Calculations on N on O's site next to Y on Zr's site in monoclinic ZrO2 (P21/c) (charge -1, spin 1/2, on the O site with 4 Zr at a mean 2.21 Å, about C1 symmetry, nucleus: Zr with 6 O at 2.07 to 2.25 Å and 1 N at 2.25 Å, 2.25 Å from the atom with the most spin) with HSE06 hybrid DFT (remark: this charge is never the stable one; the sign means little, as η is near 1) yield a quadrupole coupling eQVzz/h of ⁹¹Zr of -21.1 MHz and a field-gradient asymmetry η of 0.90.